First-principles data

[HSE06 + spin-orbit coupling] Al0.1875Ga0.8125N/In0.1875Al0.4375Ga0.375N on Al0.1875Ga0.8125N(0001): conduction band offset (second layer relative to the first layer) = -0.243 eV, computed band gap of the first layer = 3.60 eV, computed band gap of the second layer = 3.28 eV
[r2SCAN+rVV10] trigonal TiTe₂(0001) on a cubic V(110) substrate: work of separation W_sep = 1.98 J/m2, shortest interatomic distance across the interface = 2.64 Å, contact potential = 0.0569 eV
[r2SCAN+rVV10 with HSE06 band edges] Fm-3m NaF(100) on Pnma Ca3AsN(100): valence band offset (film relative to the substrate) = -6.92 eV, conduction band offset (film relative to the substrate) = 0.282 eV
[HSE06 with r2SCAN's spin-orbit shift] bilayer with BiOCl on top of GeI₂: computed band gap of the bottom layer = 2.66 eV, computed band gap of the top layer = 3.51 eV
[r2SCAN+rVV10 with HSE06 band edges] orthorhombic Sn₂S₃(001)/orthorhombic Si₂N₂O(110) stack: valence band offset (film relative to the substrate) = 1.80 eV, conduction band offset (film relative to the substrate) = -3.63 eV
[a dielectric-dependent hybrid + spin-orbit coupling] β-Al₀.₂₅Ga₁.₇₅O₃/β-Ga₂O₃ heterojunction, pseudomorphic on β-Al₀.₂₅Ga₁.₇₅O₃(2̄01): conduction band offset (second layer relative to the first layer) = -0.192 eV, computed band gap of the first layer = 5.31 eV, computed band gap of the second layer = 5.12 eV
[r²SCAN] YAs on Si(110): specific interfacial energy = 1.22 J/m2
[r2SCAN+rVV10] rhombohedral Bi(011̄2) on an orthorhombic ScAlN₂(110) [wurtzite (10-10)] substrate (remark: this method failed a lab check: work of separation): work of separation W_sep = 0.827 J/m2
[r2SCAN+rVV10] orthorhombic GdScO₃(001) on a tetragonal CuInS₂(110) substrate, lattice match 2: work of separation W_sep = 1.12 J/m2, shortest interatomic distance across the interface = 2.09 Å, interface dipole = -0.842 eV
[r2SCAN+rVV10 with HSE06 band edges] rhombohedral Bi₂Te₂S(0001)/rhombohedral Sb₂Te₃(0001) stack: valence band offset (film relative to the substrate) = -0.523 eV, conduction band offset (film relative to the substrate) = -0.501 eV
[r2SCAN+rVV10 with HSE06 band edges] orthorhombic SrSn(111) contact to tetragonal NiSi₃P₄(100), lattice match 2 (remark: this method failed a lab check: a barrier's change between two metals on one substrate): n-SBH = 0.581 eV, p-SBH = 0.331 eV
[r2SCAN+rVV10 with HSE06 band edges] C2/c Nb2O5(001) on I-42d CuInSe2(110), fit 2: valence band offset (film relative to the substrate) = -3.20 eV, conduction band offset (film relative to the substrate) = 0.166 eV
[r2SCAN+rVV10] cubic LaSe(100) on a tetragonal InGaAs₂(100) [zincblende (110)] substrate (remark: this method failed a lab check: work of separation): work of separation W_sep = 1.11 J/m2
[r2SCAN+rVV10 with HSE06 band edges] monoclinic Ni₃Sn₄(100) contact to tetragonal AgAlS₂(110) (remark: this method failed a lab check: a barrier's change between two metals on one substrate): n-SBH = 1.31 eV, p-SBH = 1.88 eV
[r2SCAN+rVV10] cubic TiC(100) on a cubic AlAs(110) substrate (remark: this method failed a lab check: work of separation): work of separation W_sep = 1.07 J/m2
[r2SCAN+rVV10] cubic La₂Hf₂O₇(110) on a cubic NbFeSb(110) substrate: work of separation W_sep = 1.10 J/m2, shortest interatomic distance across the interface = 1.98 Å, interface dipole = -1.22 eV